ordered Mg0.625Hg0.375 (space group P6_3/mcm), neutral magnesium-site vacancy (VMg) (5-fold site), 32-atom cell | r²SCAN | mean outward shift of the defect site's first shell of neighbours -0.103 Å | largest shift of a host atom 0.199 Å